When tetragonal scandium platinum phosphide (ScPt7P2) (I4/mmm) is calculated with r2SCAN, the worst-axis ρ_0λ is 20.0 ×10⁻¹⁶ Ω m².
We ran r2SCAN on monoclinic barium gold germanide (Ba6Au3Ge) (P2_1/m) and found that its Ge 4p orbital occupancy per atom is 4.2 and its occupied Ge 4p band center relative to the Fermi level is -0.95 eV.
When hexagonal yttrium scandium oxide (YScO3) (P6_3cm) is calculated with r2SCAN + spin-orbit coupling, the r2SCAN gap with SOC is 3.67 eV. Experimentally, YScO3 (phase not stated) has a band gap of 5.8 eV (film, co-sputtered on Ge).
We ran r2SCAN on orthorhombic La-Ir-Al compound LaIrAl4 (Pmma) and found that its average volume of lanthanum atoms by Bader partitioning is 23.0 Å^3, its average volume of iridium atoms by Bader partitioning is 40.0 Å^3 and its average volume of aluminum atoms by Bader partitioning is 13.1 Å^3.
When orthorhombic copper platinum selenide (Cu2PtSe4) (Imma) is calculated with HSE06, the computed E_gap is 0.00 eV.
We ran r2SCAN on orthorhombic yttrium scandium selenide (YSc3Se4) (Cmmm) and found that its Y 4d contribution to N(E_F) in states per eV per Y atom is 0.66, its Sc 3d contribution to N(E_F) in states per eV per Sc atom is 1.12 and its Se 4p contribution to N(E_F) in states per eV per Se atom is 0.069.
We ran r2SCAN on tetragonal copper germanide (Cu2Ge) (I4/mmm) and found that its Cu 3d orbital occupancy per atom is 9.7, its occupied Cu 3d band center relative to the Fermi level is -3.54 eV, its Ge 4s orbital occupancy per atom is 1.6, its occupied Ge 4s band center relative to the Fermi level is -8.80 eV, its Ge 4p orbital occupancy per atom is 3.2 and its occupied Ge 4p band center relative to the Fermi level is -4.29 eV.
We ran r2SCAN on hexagonal scandium titanium tin nitride (ScTiSnN) (P6_3mc) and found that its atomic volume is 15.5 Å³ per atom.